Simulation summary

- Mg2Br3Cl in #8: RPBE+D3 (remark: doubtful: it includes the strain energy of another functional's geometry) ΔE_mix vs. P-3m1 MgBr2 and P-3m1 MgCl2 6.383 meV/atom